First-principles data

- zinc-blende SiGe, Pd_Si, ordered alloy, spin-1/2 defect with charge +1, symmetry close to C_3v: PBEsol on HSE06 geometries (remark: sensitive to the k-mesh) total spin population on the Ge atoms 0.52 electrons, total spin population on the Pd atoms 0.17 electrons, total spin population on the Si atoms 0.31 electrons
- monoclinic ZrO₂, nearest-neighbor Ta_Zr–Ge_Zr pair, q = 0, S = 1/2, approximately C1 symmetry: HSE06 (remark: this charge is never the stable one) total spin population on the Ge atoms 0.49 electrons, total spin population on the O atoms 0.46 electrons, total spin population on the Ta atoms 0.01 electrons, total spin population on the Zr atoms 0.05 electrons
- cubic Y₂O₃, nearest-neighbor Si_Y–Ge_Y pair, charge state +1, total spin 1/2, Y sites with CN = 6 (avg. Y–O 2.28 Å) and CN = 6 (avg. 2.28 Å), point group ≈ C1: PBEsol on HSE06 geometries (remark: this charge is never the stable one) total spin population on the Ge atoms 0.44 electrons, total spin population on the O atoms 0.50 electrons, total spin population on the Si atoms 0.00 electrons, total spin population on the Y atoms 0.06 electrons
- alpha-quartz GeO₂ (space group P3₁21, no. 152), nearest-neighbor Hᵢ–V_Ge pair, q = 0, S = 1/2, approximately C1 symmetry: DD-PBE0 on HSE06 geometries total spin population on the Ge atoms -0.01 electrons, total spin population on the H atoms 0.00 electrons, total spin population on the O atoms 1.01 electrons